Simulation summary

ordered GeS0.5Se0.5, two-dimensional structure, +1% uniaxial strain along a shortest lattice vector | PBEsol | a-axis lattice constant 3.886 Å | cell parameter along the b axis 4.007 Å | average nearest-neighbour interatomic distance 2.440 Å | vertical height h between the lowest and highest atoms 2.491 Å | d_min(Se–first shell) 2.513 Å | maximum first-shell Se–neighbour separation r_max 2.653 Å
PtNiGe2 (P21/m) | PBE | a-axis lattice constant 5.522 Å | cell parameter along the b axis 3.642 Å | unit-cell parameter c 6.108 Å | density ρ 10.79 g cm⁻³ | average nearest-neighbour interatomic distance 2.421 Å | cell angle beta (conventional cell) 90.06 °